Computed values

- KReF<sub>6</sub> in Fm-3m, +3% uniaxial deformation along [110]: PBEsol ρ 3.071 g/cm3, mean distance to the closest neighbouring atom 1.981 Å, minimum first-shell distance around F 1.890 Å, maximum first-shell F–neighbour separation r<sub>max</sub> 1.891 Å, strain averaged over the two transverse directions -1.396 %